Computed values

| compound | symmetry | system | functional | remark | result |
|---|---|---|---|---|---|
| Ta2N | P-31m | - | HLE17 | - | mean density of states in a window of roughly ±0.4 eV centred on E_F 0.410 states/eV per atom |
| Ti5Si3O | P63/mcm | neutral O vacancy, 36-atom cell | hybrid DFT (HSE06) | - | mean density of states in a window of roughly ±0.4 eV centred on E_F 0.396 states/eV per atom |
| Ti5Al2C3 | R-3m, no. 166 | substitutional Zn impurity at the Al site (Zn_Al), 1 in 8 | hybrid DFT (HSE06) | - | mean density of states in a window of roughly ±0.4 eV centred on E_F 0.269 states/eV per atom |
| calcite-type TiBO3 | - | - | DFT (LDA) | - | mean density of states in a window of roughly ±0.4 eV centred on E_F 0.562 states/eV per atom; spin polarization near the Fermi level 89.65 %; maximum site-projected spin moment 0.920 μB |
| NbPt6Sn | P4/mmm, no. 123 | neutral Pt-on-Nb antisite defect (Pt_Nb), 32-atom cell | DFT (r2SCAN) | - | mean density of states in a window of roughly ±0.4 eV centred on E_F 0.511 states/eV per atom |
| Nb3S4 | P63/m, no. 176 | - | TM | - | mean density of states in a window of roughly ±0.4 eV centred on E_F 0.441 states/eV per atom |
| Mg2Pd6B | Fm-3m | - | DFT (LDA) | - | mean density of states in a window of roughly ±0.4 eV centred on E_F 0.429 states/eV per atom |
| Nb2TiVO8 | Cmmm | - | DFT (r2SCAN) | - | mean density of states in a window of roughly ±0.4 eV centred on E_F 0.348 states/eV per atom; spin polarization near the Fermi level 63.62 %; maximum site-projected spin moment 1.834 μB |
| Zr7CN6 | C2/m | neutral N vacancy (site 1 of 3), 42-atom cell | DFT (r2SCAN) | - | mean density of states in a window of roughly ±0.4 eV centred on E_F 0.311 states/eV per atom |
| Ti2AgAl5 | P4/mmm, no. 123 | substitutional Hg impurity at the Al site (Hg_Al) (next to 8 Al and 4 Ti), 1 in 20 | hybrid DFT (HSE06) | - | mean density of states in a window of roughly ±0.4 eV centred on E_F 0.303 states/eV per atom |
| Pd6ZnIn5 | C2/m, no. 12 | substitutional Li impurity at the Pd site (Li_Pd) (next to 7 In, 6 Pd and 1 Zn), 1 in 12 | DFT (PBEsol) | - | mean density of states in a window of roughly ±0.4 eV centred on E_F 0.327 states/eV per atom |
| RuIrNi2Al4 | R-3m, no. 166 | substitutional In impurity at the Ir site (In_Ir), 1 in 4 | hybrid DFT (HSE06) | - | mean density of states in a window of roughly ±0.4 eV centred on E_F 0.383 states/eV per atom |
| CoCu | P3m1, no. 156 | substitutional Ni impurity at the Cu site (Ni_Cu) (site 4 of 4), 25% Ni | LDA+SOC | - | mean density of states in a window of roughly ±0.4 eV centred on E_F 0.970 states/eV per atom; total spin magnetic moment of the cell 6.175 μB; maximum site-projected spin moment 1.578 μB; largest single-atom μ_orb (magnitude) 0.075 μB |
| SrRuO3 | R-3c | neutral O vacancy, 30-atom cell | DFT (r2SCAN) | doubtful | mean density of states in a window of roughly ±0.4 eV centred on E_F 0.297 states/eV per atom; spin polarization near the Fermi level -70.08 %; total spin magnetic moment of the cell 12 μB |
| La4PtPd3 | Pmm2 | - | DFT (PBEsol) | - | mean density of states in a window of roughly ±0.4 eV centred on E_F 0.750 states/eV per atom; isotropic shear modulus μ (Hill approximation) 21.18 GPa; VRH Young's modulus 58.35 GPa; Poisson's ratio from the Hill-averaged bulk and shear moduli 0.377 |
| Ti2Ge | P4/nmm, no. 129 | neutral Ti monovacancy (V_Ti) (8-fold site), 24-atom cell | hybrid DFT (HSE06) | - | mean density of states in a window of roughly ±0.4 eV centred on E_F 0.603 states/eV per atom |